Computed values

Crystal & Space group & Case & Functional & Remark & Result \\
\hline
diamond-cubic Ge & Fd-3m & Cu on Ge's site, net spin 2 μB at charge -1 and 1 μB at charge -2 & HSE & the spin is unsure; such barriers missed their lab check, and real ones can be far lower & Marcus-theory energy barrier to electron capture, initial charge -1 0.70 eV; ΔE_b for h⁺ capture (Marcus), initial charge state -2 0.43 eV \\
4H-silicon carbide & - & Co(Si), at the h site of Si, total magnetic moment 1 μ_B for q = 0 and 2 μ_B for q = -1, metastable configuration for q = -1 & DD-r2SCAN & such barriers missed their lab check, and real ones can be far lower & Marcus-theory energy barrier to electron capture, initial charge 0 2.24 eV; ΔE_b for h⁺ capture (Marcus), initial charge state -1 0.85 eV \\
baddeleyite-type hafnium oxide & - & Irᵢ, spin magnetic moments of 0 and 1 μB in charge states +1 and 0, respectively & HSE & one charge is never the lowest (negative U); the carrier changes its orbital on the way; the host also self-traps holes; from an extrapolated curve; such barriers missed their lab check, and real ones can be far lower & ΔE_b for h⁺ capture (Marcus), initial charge state 0 1.55 eV \\
cubic indium oxide & - & Bi(In), In site with O coordination number 6 and average bond distance 2.19 Å, supercell moment 0 μB for charge +2, 1 μB for charge +1, metastable atomic arrangement for charge +2 & HSE & the host also self-traps holes; from an extrapolated curve; such barriers missed their lab check, and real ones can be far lower & ΔE_b for h⁺ capture (Marcus), initial charge state +1 0.16 eV \\
gallium nitride (GaN) & - & Au(Ga), spin magnetic moments of 3 and 2 μB in charge states +1 and 0, respectively & HSE & such barriers missed their lab check, and real ones can be far lower & Marcus-theory energy barrier to electron capture, initial charge +1 2.17 eV; height of the crossing point above the initial-state minimum in the configuration coordinate diagram, hole capture at q = 0 0.08 eV; ΔE_b for h⁺ capture (Marcus), initial charge state 0 0.09 eV \\
beta-Si3N4 & P63/m & Os on Si's site, net spin 2 μB at charge +2 and 1 μB at charge +1 & r²SCAN & the spin is unsure; one charge would lose its carrier to a band; from an extrapolated curve; such barriers missed their lab check, and real ones can be far lower & ΔE_b for h⁺ capture (Marcus), initial charge state +1 0.22 eV \\
corundum (alumina) & - & Ruᵢ, μ_tot(q = +3) = 1 μB, μ_tot(q = +2) = 0 μB, q = +2 in a metastable atomic configuration & DD-r2SCAN & such barriers missed their lab check, and real ones can be far lower & ΔE_b for h⁺ capture (Marcus), initial charge state +2 1.09 eV \\
β-Ga2O3 & C2/m & Ag on Ga's site, on the Ga site with 6 O neighbours at a mean 2.00 Å, net spin 1 μB at charge -1 and 0 μB at charge -2 & HISS & the host also self-traps holes; such barriers missed their lab check, and real ones can be far lower & ΔE_b for h⁺ capture (Marcus), initial charge state -2 1.22 eV \\
zinc-blende SiGe & F-43m & Fe on Si's site, an ordered alloy, net spin 4 μB at charge 0 and 5 μB at charge -1 & DD-r2SCAN & the spin is unsure; such barriers missed their lab check, and real ones can be far lower & ΔE_b for h⁺ capture (Marcus), initial charge state -1 0.23 eV \\
gallium arsenide (GaAs) & - & Cr(Ga), spin magnetic moments of 3 and 4 μB in charge states 0 and -1, respectively & DD-r2SCAN & such barriers missed their lab check, and real ones can be far lower & Marcus-theory energy barrier to electron capture, initial charge 0 0.44 eV; ΔE_b for h⁺ capture (Marcus), initial charge state -1 0.74 eV \\
wurtzite AlN & P63mc & C on N's site, net spin 2 μB at charge +1 and 1 μB at charge 0 & DD-r2SCAN & such barriers missed their lab check, and real ones can be far lower & ΔE_b for h⁺ capture (Marcus), initial charge state 0 0.04 eV \\
diamond cubic Si & Fd-3m & interstitial Cd, net spin 1 μB at charge +1 and 0 μB at charge 0, in a metastable form at charge 0 & HSE & one charge is never the lowest (negative U); such barriers missed their lab check, and real ones can be far lower & Marcus-theory energy barrier to electron capture, initial charge +1 1.57 eV \\
quartz (silica) & P3₂21, no. 154 & V(Si), spin magnetic moments of 0 and 1 μB in charge states -2 and -3, respectively & HSE & a lower electronic state was found; an unsure charge correction; other motions may carry the capture; one vibration describes it poorly; from an extrapolated curve; such barriers missed their lab check, and real ones can be far lower & ΔE_b for h⁺ capture (Marcus), initial charge state -3 0.18 eV \\
monoclinic ZrO2 & P21/c & W on Zr's site, net spin 1 μB at charge +1 and 2 μB at charge 0 & r²SCAN & the host also self-traps holes; such barriers missed their lab check, and real ones can be far lower & ΔE_b for h⁺ capture (Marcus), initial charge state 0 1.20 eV \\